PBEsol run on rhombohedral V7Fe6 (space group R-3m) (remark: without LO-TO splitting) finished: top zone-centre optical mode = 402 1/cm
r2SCAN run on Sc3Cu7Zn2 (space group R-3m), Ag substituting for Cu (7-fold site), 14.3% Ag finished: lattice parameter a = 5.137 Å, c = 24.36 Å, mean dopant-site bond length (CN = 7) = 2.588 Å, lattice volume change on a per-atom basis = 4.145 %
LDA run on tetragonal Be1 Hg1 S2 (space group I4̄2d), silver dopant on a beryllium site, 1 in 8 (remark: doubtful) finished: total magnetization of the cell = 0.137 μB, largest single-site spin moment (m_max) = 0.026 μB
r2SCAN run on orthorhombic MgNiIn (space group Pnma), (100) surface plane, d_slab = 12.8 Å finished: avg. NN distance r_NN = 2.547 Å, slab thickness d between the centres of the outermost atoms = 11.04 Å, minimum interatomic distance = 2.474 Å
DD-PBE0 run on tetragonal Cs5AgO2Te (space group P4/mmm), neutral oxygen vacancy (V_O), 36 atoms/cell (remark: doubtful) finished: calculated largest spacing between adjacent energy levels near the Fermi level = 1.902 eV
PBEsol+SOC run on rhombohedral DyOF (space group R-3m), (0001) surface plane, d_slab = 12.6 Å finished: vacuum work function = 4.57 eV
mBEEF run on trigonal HfTa2NbN4 (space group P3m1), (11-20) surface plane, d_slab = 6.0 Å finished: density of states N(E) averaged over approximately E_F ± 0.2 eV = 0.519 states/eV per atom
PBEsol run on trigonal La2Fe3 (space group P-3m1), (10-10) surface plane, d_slab = 10.5 Å finished: avg. NN distance r_NN = 2.377 Å, slab thickness d between the centres of the outermost atoms = 9.345 Å, minimum interatomic distance = 2.277 Å
PBEsol run on triclinic K3BiO4 (space group P-1), (100) surface plane, d_slab = 12.1 Å finished: surface energy σ = 0.39 J m⁻²
r²SCAN+rVV10 run on monoclinic BaCF (space group C2/m), (010) surface plane, d_slab = 4.3 Å finished: calculated band gap = 3.35 eV
r2SCAN run on orthorhombic Sn2SbSe4 (space group Fdd2), (100) surface plane, d_slab = 3.5 Å finished: avg. NN distance r_NN = 2.642 Å, slab thickness d between the centres of the outermost atoms = 2.910 Å, minimum interatomic distance = 2.555 Å
PBEsol run on SmCoGe (space group Pnma) finished: lattice parameter a = 7.262 Å, lattice constant b = 4.316 Å, c = 6.556 Å, theoretical density = 9.112 g/cm³, avg. NN distance r_NN = 2.542 Å, minimum interatomic distance = 2.385 Å
r2SCAN run on cubic Pb2CrReO6 (space group Fm-3m) (remark: doubtful: it includes the strain energy of another functional's geometry) finished: formation energy from the elements = -1.70 eV per atom
r2SCAN run on cubic TiTaMoRh (space group F-43m) finished: formation energy from the elements = -0.50 eV per atom
HSE06 run on HfNbWC3 (space group P3m1), Ti substituting for Hf, 1 in 4 finished: density of states N(E) averaged over approximately E_F ± 0.4 eV = 0.229 states/eV per atom
HSE06+D3(BJ) run on monoclinic ordered MoS1.5Te0.5 (space group P2/m), neutral hydrogen in an interstitial position (H_i), 24 atoms/cell finished: calculated largest spacing between adjacent energy levels near the Fermi level = 0.669 eV, calculated HOMO-LUMO energy gap ΔE_HL = 0.000 eV
r2SCAN run on rhombohedral Zr2S3 (space group R-3), (11-20) surface plane, d_slab = 6.1 Å finished: avg. NN distance r_NN = 2.485 Å, slab thickness d between the centres of the outermost atoms = 4.576 Å, minimum interatomic distance = 2.446 Å
MS0 run on tetragonal Y2Ag2Sn (space group P4/mbm), (100) surface plane, d_slab = 15.2 Å finished: density of states N(E) averaged over approximately E_F ± 0.2 eV = 0.720 states/eV per atom
PBEsol run on rhombohedral RuCo6 (space group R-3), (10-11) surface plane, d_slab = 4.1 Å finished: surface energy σ = 3.01 J m⁻²
PBEsol run on Mg2HgZn2Se5 (space group I-4m2), (100) surface, 8.3 Å film finished: surface energy σ = 0.38 J m⁻²
r2SCAN run on PdNi2InSb (space group P3m1), (11-20) surface, 6.3 Å film finished: avg. NN distance r_NN = 2.539 Å, slab thickness d between the centres of the outermost atoms = 4.438 Å, minimum interatomic distance = 2.417 Å
HSE06 run on HfZrGa2 (space group I-4m2) (remark: doubtful: it includes the strain energy of another functional's geometry) finished: formation energy from the elements = -0.66 eV per atom
PBEsol run on tetragonal TaMo (space group I4/mmm), (110) surface plane, d_slab = 14.4 Å finished: vacuum work function = 4.13 eV
r2SCAN run on SnSi3CGe3 (space group R3m), In substituting for Sn, 1 in 4 finished: density of states N(E) averaged over approximately E_F ± 0.4 eV = 0.111 states/eV per atom
r2SCAN run on La3GaO (space group P4/mmm), neutral Ga vacancy, 25-atom cell finished: density of states N(E) averaged over approximately E_F ± 0.4 eV = 0.860 states/eV per atom
r2SCAN run on Fr3As (space group P63/mmc), (0001) surface, 22.7 Å film (remark: doubtful) finished: vacuum work function = 1.60 eV
LDA run on cubic AmP (space group Fm-3m), (001) surface plane, d_slab = 16.8 Å finished: density of states N(E) averaged over approximately E_F ± 0.2 eV = 1.593 states/eV per atom, degree of spin polarisation around E_F = 98.35 %, largest single-site spin moment (m_max) = 5.778 μB
HSE06 run on trigonal Ta3VCr7Al (space group P3m1), neutral chromium vacancy (Vac_Cr) (site 1 of 3), vs. pure elements, 36 atoms/cell (remark: doubtful: it includes the strain energy of another functional's geometry) finished: E_form = 1.94 eV
HSE06 run on rhombohedral Mg2IrCuO6 (space group R3), cadmium atom occupying a copper lattice site (Cd_Cu), 1 of 4 replaced (remark: doubtful: the cell isn't fully relaxed) finished: density of states N(E) averaged over approximately E_F ± 0.4 eV = 0.294 states/eV per atom
HSE06 run on ZrVTe4, neutral zirconium vacancy (Vac_Zr) in a sheet, vs. pure elements, 36 atoms/cell (remark: doubtful: it includes the strain energy of another functional's geometry) finished: E_form = 5.15 eV
HSE06 run on MoRu2Ni (space group Imm2), (100) surface, 5.4 Å film (remark: doubtful: it includes the strain energy of another functional's geometry) finished: surface energy σ = 2.84 J m⁻²
HSE06 run on tetragonal Zn5In2Se8 (space group I-4m2) finished: formation energy from the elements = -0.79 eV per atom